Simulation summary

gaseous Ti(SiCl3)(NMe2)3
functional: PBE0-D3(BJ)
Ti-Si bond length (central atom to ligand): 2.587 Å
Ti-N bond length (central atom to ligand): 1.871 Å
intrinsic atomic orbital (IAO) charge of the central Ti atom: 1.15 e
Bader charge of the central Ti atom: 1.95 e

gaseous Ti(SiMe3)Cl3⁻, doublet, anion of: trichloro(trimethylsilyl)titanium
functional: ωB97X-D3(BJ)
interatomic distance d(Ti-Si): 2.549 Å
shortest central atom–ligand distance d(Ti–Cl): 2.277 Å
longest Ti–Cl distance from the central atom to a ligand: 2.306 Å
smallest chlorine–titanium–chlorine angle: 110 deg
maximum Cl–Ti–Cl valence angle: 123 deg
Cl-Ti-Si bond angle (min.): 99 deg